Computed values

| Formula | Symmetry | System | Theory | Remark | Result |
|---|---|---|---|---|---|
| monoclinic ZrO2 | P21/c | Se on O's site, charge 0, on the O site with 3 Zr at 2.05 to 2.16 Å, atom: Zr with 6 O at 2.05 to 2.36 Å and 1 Se at 2.48 Å, 2.5 Å from the defect | PBEsol ΔSCF on r2SCAN geometries | such values missed their lab check, which had only other elements | Zr 3d core-level shift relative to the perfect crystal -0.44 eV |
| a-ZrO2-coated a-Al2O3 | - | Zr atom (bonded to 6 O at 2.00 to 2.73 Å; 2.0 Å from the defect's centre; 0.5 Å into the amorphous ZrO2 from the interface) at an O vacancy (charge 0; 0.6 Å into the amorphous ZrO2 from the interface) in a stack | PBEsol ΔSCF on HSE06 geometries | atoms' shifts narrowly missed their lab check; one small model of the interface | zirconium 3d binding energy minus its average over the interior of the amorphous ZrO2 lacking the defect -0.39 eV; initial-state term of the Zr 3d XPS chemical shift, measured from the mean peak position within the amorphous ZrO2 layer of the model without the defect -0.04 eV; total minus initial-state Zr 3d BE shift, both measured from the mean line inside the amorphous ZrO2 with the defect absent -0.35 eV |